[DFT-PBE] GeSiO4 (space group C2), +2% biaxial strain in the (010) plane: strain energy per atom = 3.267 meV/atom, average in-plane normal stress (+ tensile, − compressive) = 1.814 GPa
[HSE06@PBE] LiSi2N3 (space group Cmc21), +1.12% shear strain between [100] and [001]: calculated direct band gap = 7.120 eV
[DFT-PBE] TiHf2C2N (space group I4mm), uniaxially strained by -3% along [110]: mean density of states in a window of roughly ±0.2 eV centred on EF = 0.229 states/eV per atom
[GFN1-xTB (tight binding)] titanium nitride, biaxial ε∥ = +3%, (001) plane: lowest zone-centre optic mode frequency (negative when imaginary) = 211.2 cm^-1
[DFT-PBEsol] SnGaSbS4 (space group I-4m2): theoretical density = 4.782 g cm⁻³, ⟨dNN⟩ = 2.567 Å, a = 5.400 Å, c = 10.44 Å, Ga-site bond length averaged over the 6 nearest neighbours = 2.617 Å
[HSE06@PBE] Li2BiNbO6 (space group R-3), biaxial ε∥ = -1%, (0001) plane: calculated bandgap energy = 2.73 eV
[LAK] TiBiSc2O6 (space group R3): net magnetization = 0.10 μB per atom
[DFT-PBE] cristobalite-type BPO4 (space group I-4), -2% biaxial strain in the (001) plane: calculated direct band gap = 7.534 eV
[DFT (r2SCAN)] Hf2ZrNiSi4 (space group Pm), uniaxially strained by +2% along [010]: longest center-to-vertex distance in the Si coordination polyhedron = 2.969 Å, mean transverse strain ε_trans = -0.975 %
[LDA+U] ramsdellite MnO2 (space group Pnma): net magnetization = 0.00 μB per atom
[MACE-MPA-0 (machine-learned potential)] Ta3CrC2 (space group P63/mmc): modulus of rigidity (Hill average) = 97.55 GPa, VRH-averaged elastic modulus E = 256.8 GPa, elastic modulus C11 = 385.6 GPa, elastic modulus C12 = 219.4 GPa, elastic modulus C13 = 137.2 GPa, elastic modulus C33 = 355.7 GPa
[DFT-PBEsol] Cs2K3NaO2Te (space group P-4m2): calculated direct band gap = 0.205 eV
[DFT (r2SCAN)] ordered In0.25Al0.75N (space group Cm): In-site bond length averaged over the 4 nearest neighbours = 2.112 Å
[HSE06@PBE] In3GaP3As (space group Pmm2), +1.2% biaxial strain in the (001) plane: calculated direct band gap = 1.130 eV
[DFT (r2SCAN)] HfZrGe2O8 (space group I-4), biaxial ε∥ = -3%, (001) plane: ε⊥ (normal to the (001) plane) = 2.813 %
[DFT-PBE] manganese aluminate spinel, biaxial ε∥ = -2.4%, (001) plane: maximum spin magnetic moment on a single atom = 4.244 Bohr magnetons [experiment: unstrained MnAl2O4 (cubic, Fd-3m): ordered moment 3.91 μB (for Mn, 4.2 K)]
[DFT-PBE] Mg4MnO5 (space group R-3m), uniaxially strained by +0.8% along [0001]: a = 3.030 Å, c = 37.61 Å, theoretical density = 3.868 g cm⁻³, ⟨dNN⟩ = 2.141 Å, shortest Mg–neighbor distance in the first coordination shell = 2.123 Å, longest center-to-vertex distance in the Mg coordination polyhedron = 2.140 Å
[HSE03] Ge3SiO8 (space group Cc): calculated bandgap energy = 3.50 eV
[MEAM (force field)] Fe2Co3Ni3 (space group P-4m2), biaxial ε∥ = +1%, (001) plane: atomic volume = 11.4 A^3/atom
[PBE+D3(BJ)] InGaSSe (space group P-6m2): me* = 0.13 m_0
[DFT-PBEsol] In2NSb (space group R3m), uniaxially strained by -0.75% along [11-20]: atomic volume = 23.5 A^3/atom
[DFT (r2SCAN)] Hf3GeO8 (space group P-43m) (remark: without LO-TO splitting): ω_max(Γ) = 761 cm^-1
[DFT (r2SCAN)] HfTaSiGe (space group Pmm2), P = 16 GPa: mean density of states in a window of roughly ±0.2 eV centred on EF = 0.396 states/eV per atom
[DFT (r2SCAN)] ordered In0.75Sc0.25N (space group Pm): atomic volume = 15.3 A^3/atom